DFT results

Compound, Space group, Case, Method, Remark, Result
amorphous phase of In-Ga-Zn-O with 2:1:1 cation stoichiometry, -, "O atom (bonded to 1 In, 1 Ga and 1 Zn; to 2 In, 1 Ga and 1 Zn without the defect; 2.52 Å from the defect) at an O vacancy with one H 2.9 Å away (charge -1; as H on metal; the missing O was bonded to 2 In, 1 Ga and 1 Zn; the metals nearest to the vacant site are Ga at 1.6 Å, In at 1.9 Å, Zn at 2.3 Å, In at 2.3 Å and Zn at 3.0 Å)", LAK on r2SCAN geometries, "such values missed their lab check; a learned potential made the glass; it may ionize in a larger cell; metals trap two of the electrons, and in HSE06 such forms are almost never as stable as charge +1", ¹⁷O QCC (C_Q) 5.50 MHz
CH₃CH₂CH(ads) on Rh(100), -, -, RPBE//rev-vdW-DF2, the same calculation in rev-vdW-DF2 missed its lab check, energy of formation from CH₄(g) and H₂(g) 2.66 eV
α-cristobalite SiO₂(101) with single silanols (one OH per surface Si) at 4.9 per nm², -, "reaction O-InMe2* → O-In(CH2)* + CH4 (hydrogen transfer between ligands; following O-H* + InMe3 → O-InMe2* + CH4; the grafted In is bonded to one O and one OH of the surface), surface cell area 1.63 nm²", rev-vdW-DF2//r2SCAN+rVV10, not checked against measurements; other bonds change too, reaction energy with products at infinite separation 0.01 eV
rutile titania, P4₂/mnm, "substitutional vanadium on the Ti site, charge -1, spin 1, about D2h symmetry, nucleus: Ti with 6 O at 1.89 to 2.00 Å, 2.92 Å from the atom with the most spin, mean of 2 alike", r2SCAN on HSE06 geometries, hardly checked against measurements for such a metal; in a test radical the isotropic part was over 25% off the all-electron value, A_iso(⁴⁷Ti) -1.29 MHz; dipolar hyperfine constant T for ⁴⁷Ti (A∥ = a_iso + 2T) -0.02 MHz
Ta(110) (clean surface), -, "ordered monolayer of the alkyne C8H6 (R-C≡CH → RCC* + ½ H2, R = phenyl), molecules packed at 3.72 per nm², 2 to a cell", optB88-vdW on rev-vdW-DF2 geometries, this kind of calculation missed its lab check; such changes were mostly too negative; noisy by about 0.05 eV, coating-induced work function change -0.79 eV
amorphous oxide of In and Ga in the atomic ratio 1:1, -, "O atom (bonded to 2 In and 1 Ga; 3.66 Å from the defect) at an O vacancy (charge +2; the missing O was bonded to 1 In and 3 Ga; nearest metals Ga at 2.2 Å, Ga at 2.3 Å, Ga at 2.3 Å, In at 2.7 Å and Ga at 3.0 Å)", r²SCAN, "not checked against measurements; a learned potential made the glass; without the cell's charged background, about 0.2 eV higher per unit of positive charge; with the core hole its sign may differ", "initial-state O 1s core-level binding energy shift relative to the O average in the defect-free film 0.13 eV; O 1s binding energy shift without final-state effects, relative to the same atom in the absence of the defect 0.18 eV"
"Si₂H₆(ad) → 2 SiH₃(ad) on Si-terminated Mo₃Si(110), precovered with 8.9 Si per nm²", -, 1.35 nm² surface supercell, harmonic transition-state theory on RPBE//rev-vdW-DF2, "the reactant is unbound in this method, so this means little", log10 of the forward rate coefficient in s⁻¹ at 200 °C 2.7; log10 of the forward rate coefficient in s⁻¹ at 300 °C 4.2; log10 of the forward rate coefficient in s⁻¹ at 400 °C 5.3
short-circuited W(110)/Hf₀.₅Zr₀.₅O₂(001)/W(110) capacitor with a polar Pca2_1 film, -, "8 cation planes thick, ordered alloy, bcc W strained to fit the film, abrupt single-domain model, polarization counted from cubic fluorite, with Sr in place of all the outermost cations and 1 O removed for each outermost cation at its top interface, polarized toward the top interface, at the interface that the polarization points away from", r2SCAN+rVV10, not checked against measurements; the film became distorted at an interface, d_int (last cation plane of the film to first plane of the electrode) 2.82 Å; corrugation of the electrode plane nearest the film 0.22 Å; electrode Bader charge (half nearest the interface) 3.48 e/nm²; average Bader charge of the film's outermost O atoms -1.25 e; maximum height of the film's O atoms above its outermost cation plane 1.51 Å